First-principles data

According to DFT (r2SCAN), ScHf₃ (P6₃/mmc) has a shear modulus G of 61 GPa and a Young's modulus of 150 GPa. According to DFT (r2SCAN), Rb₂MoS₄ (Pnma) has a shear modulus G of 9 GPa and a Young's modulus of 22 GPa. According to DFT (r2SCAN), La₃AuO (Pnma) has a shear modulus G of 25 GPa and a Young's modulus of 66 GPa. At the DFT (r2SCAN) level, Na₄NpSe₅ (I4/m) shows a shear modulus G of 16 GPa and a Young's modulus of 40 GPa. At the DFT (r2SCAN) level, PdCu₄ (P4₂/m) shows a shear modulus G of 52 GPa and a Young's modulus of 142 GPa. According to DFT (r2SCAN), CoPdSi (Pnma) has a shear modulus G of 76 GPa and a Young's modulus of 203 GPa. At the DFT (r2SCAN) level, Y3Ni4Ga4 (Immm) shows a shear modulus G of 38 GPa and a Young's modulus of 101 GPa. According to r2SCAN+rVV10, TlPb₂Se₃ (Immm) has a shear modulus G of 19 GPa and a Young's modulus of 50 GPa.